First-principles data

## solid Fe(C15H19O)(C5H5) (C15H19O has SMILES c1c[cH-]c(OC2C3CC4CC(C3)CC2C4)c1), molecular crystal, space group P21/c, 4 formula units per primitive cell
PBE0-D4//rev-vdW-DF2 results
remark: the same calculation in rev-vdW-DF2 missed its lab check on differences between like compounds
E_sub (no ZPE or thermal corrections): 113.4 kJ/mol
sublimation enthalpy at 298 K from the static energy with a −2RT correction: 108.5 kJ/mol
static sublimation energy (D4 dispersion term only): 129.3 kJ/mol

## solid Nb(C5H15N2Si)2(NtBu)(NMe2) (C5H15N2Si has SMILES CN(C)[N-][Si](C)(C)C), molecular solid, P21/c, 4 f.u. per primitive cell, assumed isostructural with the tantalum analogue
r²SCAN-D4//rev-vdW-DF2 results
remark: the same calculation in rev-vdW-DF2 missed its lab check on differences between like compounds
E_sub (no ZPE or thermal corrections): 111.9 kJ/mol
sublimation enthalpy at 298 K from the static energy with a −2RT correction: 106.9 kJ/mol
static sublimation energy (D4 dispersion term only): 80.6 kJ/mol